We ran PBE+D3(BJ) on W2MoReS8 (space group P-6m2, #187) (shear strain of +3% between the [1-100] and [0001] directions) and found that its avg. NN distance rNN is 2.400 Å, its distance from sulfur to the closest atom in its first coordination shell is 2.389 Å and its maximum first-shell S–neighbour separation r_max is 2.411 Å.
We ran r2SCAN on SrBaZr2O6 (space group P4/mmm) (+1.5% uniaxial strain along [100], other dimensions held) and found that its avg. NN distance rNN is 2.261 Å, its distance from barium to the closest atom in its first coordination shell is 2.977 Å and its maximum first-shell Ba–neighbour separation r_max is 3.012 Å.
When Ta4MnS8 (space group P6_3/mmc, #194) (shear strain of +3% between the [1-100] and [11-20] directions) is calculated with PBEsol (remark: not the ground state), the avg. NN distance rNN is 2.413 Å, the distance from sulfur to the closest atom in its first coordination shell is 2.375 Å and the maximum first-shell S–neighbour separation r_max is 2.486 Å.
When AgNiAsCl (space group R3m) (on the lattice of AgNiPCl) is calculated with PBEsol, the avg. NN distance rNN is 2.355 Å and the ⟨dNN⟩ (As site, 4-fold coordination) is 2.315 Å.
We ran PBE+D3(BJ) on TaAlF5 (space group Immm, #71) (under biaxial strain of +4.5% in the (001) plane, other dimensions fixed) and found that its avg. NN distance rNN is 1.857 Å, its distance from aluminum to the closest atom in its first coordination shell is 1.771 Å and its maximum first-shell Al–neighbour separation r_max is 1.897 Å.
We ran LDA on VO (space group I-4m2, #119) (using the FeO cell parameters) and found that its avg. NN distance rNN is 1.879 Å and its ⟨dNN⟩ (V site, 4-fold coordination) is 1.879 Å.
We ran PBEsol on a sheet of MnI2 (remark: not the ground state) and found that its avg. NN distance rNN is 2.860 Å, its vertical height h between the lowest and highest atoms is 3.279 Å, its lattice constant a is 4.060 Å and its ⟨dNN⟩ (Mn site, 6-fold coordination) is 2.860 Å.
When Ga5Bi (space group R-3m, #166) is calculated with PBE, the avg. NN distance rNN is 2.787 Å, the lattice constant a is 4.199 Å, the unit-cell parameter c is 27.28 Å and the mean distance between the Ga site and its first-shell neighbors is 2.930 Å.
We ran rev-vdW-DF2 on SnGe3Se3Te (space group Pm) (+5.4% shear strain between [100] and [010]) and found that its avg. NN distance rNN is 2.630 Å, its distance from tellurium to the closest atom in its first coordination shell is 2.781 Å and its maximum first-shell Te–neighbour separation r_max is 3.374 Å.
We ran r2SCAN on a sheet of Ga2TeSe and found that its avg. NN distance rNN is 2.504 Å, its vertical height h between the lowest and highest atoms is 4.843 Å, its lattice constant a is 3.935 Å and its ⟨dNN⟩ (Ga site, 4-fold coordination) is 2.539 Å.
When ScIn2GaO6 (space group R3) (-3.6% biaxial strain in the (0001) plane, other dimensions held) is calculated with PBE, the avg. NN distance rNN is 1.996 Å, the distance from scandium to the closest atom in its first coordination shell is 2.014 Å and the maximum first-shell Sc–neighbour separation r_max is 2.155 Å.
When AuAg3In3Ga (space group Amm2, #38) (under biaxial strain of -3% in the (010) plane, other dimensions fixed) is calculated with PBE, the avg. NN distance rNN is 2.864 Å, the distance from gold to the closest atom in its first coordination shell is 2.877 Å and the maximum first-shell Au–neighbour separation r_max is 3.155 Å.